HSE06 with spin–orbit coupling gives holes in RbMo3Se3 (P63/m) a Seebeck coefficient α for a doping density of 1e+18/cm³ at 900 K of -4 μV K⁻¹, a Seebeck coefficient α for a doping density of 1e+19/cm³ at 900 K of -4 μV K⁻¹ and a Seebeck coefficient α for a doping density of 1e+20/cm³ at 900 K of -6 μV K⁻¹.

r2SCAN and r2SCAN+rVV10 predicts that Mg3Sb2 (P-3m1) has a max. polar LO freq. of 269 cm⁻¹.

r2SCAN and HSE06 predicts that BaCrTeO6 (C2) has a clamped-ion dielectric permittivity ε(∞) of 3.71, an ε_ionic of 8.83, a refractive index (RI) of 1.93, a linear birefringence of 0.283, an electronic zero-frequency reflectivity R(0) of 0.100 and an electronic contribution to the polarizability of 15.1 Å³ per formula unit.

r2SCAN gives YNi2P2 (I4/mmm) an electrical resistivity at 300 K of 18.0 μΩ·cm.

r2SCAN with spin–orbit coupling gives electron transport in Ba3Co(CN)3 (P63/m) (remark: The undoped crystal's own electrons and holes change the coefficient by 10 μV/K or more up to 10¹⁸ per cm³ at 600 K and up to 10¹⁹ at 900 K, and the second set's often at heavier doping and lower temperature too. Those values hang on the gap, and on giving electrons and holes the same relaxation time. r2SCAN usually makes a gap too narrow. HSE06 gives these bands a gap of 1.18 eV) a Seebeck coefficient α for a doping density of 1e+18/cm³ at 900 K of -160 μV K⁻¹, a Seebeck coefficient α for a doping density of 1e+19/cm³ at 900 K of -396 μV K⁻¹, a Seebeck coefficient α for a doping density of 1e+20/cm³ at 900 K of -255 μV K⁻¹ and a Seebeck coefficient α for a doping density of 1e+21/cm³ at 900 K of -111 μV K⁻¹.

r2SCAN gives alpha-Bi(SeO3)Cl (remark: signs depend on the cell's orientation) an ionic contribution to the clamped EO tensor element r52 of 3.51 pm/V, an ionic contribution to the clamped EO tensor element r63 of 2.57 pm/V and an ionic contribution to the clamped EO tensor element r41 of 1.76 pm/V.

r2SCAN with spin–orbit coupling predicts that electron transport in GeNb2O6 (C2/c) has a Seebeck coefficient α for a doping density of 1e+18/cm³ at 600 K of -752 μV K⁻¹, a Seebeck coefficient α for a doping density of 1e+19/cm³ at 600 K of -554 μV K⁻¹, a Seebeck coefficient α for a doping density of 1e+20/cm³ at 600 K of -356 μV K⁻¹ and a Seebeck coefficient α for a doping density of 1e+21/cm³ at 600 K of -165 μV K⁻¹.

r2SCAN predicts that Sc4SeS2 (R-3m) has a Sc root mean square displacement (1D RMSD) at 298 K of 0.087 Å, a Se root mean square displacement (1D RMSD) at 298 K of 0.077 Å and a S root mean square displacement (1D RMSD) at 298 K of 0.080 Å.

r2SCAN gives PrAu3Al7 (R-3c) an electrical resistivity at 300 K of 17.0 μΩ·cm.

r2SCAN gives ordered Cd0.2Zn0.8Se (R3m) a linear strain along a (%) per 1% increase in volume of 0.35 and a percent expansion of the c axis for 1% volume expansion of 0.30.

r2SCAN gives BaHfGe2O7 (C2) an effective e33 along the optimum direction of 0.42 C m⁻², a max. longitudinal piezo coefficient d of 4.9 pC/N, a largest piezoelectric shear constant d of 14.7 pC/N, an abs(dh) of 3.6 pC/N, a piezoelectric voltage constant g33 maximized over crystal orientation of 42.4 mV m/N and a square of the maximum thickness-mode electromechanical coupling factor of 1.5 %.

r2SCAN+rVV10 and r2SCAN gives BiSnBS4 (P21) an effective e33 along the optimum direction of 0.27 C m⁻², a max. longitudinal piezo coefficient d of 8.9 pC/N, a largest piezoelectric shear constant d of 27.2 pC/N, an abs(dh) of 6.5 pC/N, a piezoelectric voltage constant g33 maximized over crystal orientation of 48.5 mV m/N and a square of the maximum thickness-mode electromechanical coupling factor of 1.0 %.

r2SCAN gives Ag3Ga2AlSe6 (I-4) an axial thermal expansivity (1/a)(da/dT) at 300 K of 12.5 ppm/K, a linear thermal expansion coefficient αb at 300 K of 12.5 ppm/K and a coefficient of thermal expansion (CTE) in the c direction at 300 K of -6.5 ppm/K.

r2SCAN predicts that the Te 3d core level of Cu2GeTe3 (Imm2) (reference: NiTe2, in space group 164) has a binding energy below the Fermi energy of 572.97 eV, a core-level binding energy shift of 0.35 eV, a core-level shift in the initial-state approximation of -0.14 eV and a relaxation contribution to the binding energy shift of 0.49 eV.

r2SCAN+U and HSE06 predicts that Na3CoO3 (P-1) has a max. polar LO freq. of 736 cm⁻¹.

r2SCAN gives aluminum nitride (F-43m) a constant-volume temperature coefficient of the bandgap at 300 K of -0.34 meV/K, an explicit (electron-phonon) part of the zero-point shift of Eg of -353 meV and an electron-phonon renormalization of the band gap at 300 K (fixed lattice) of -405 meV.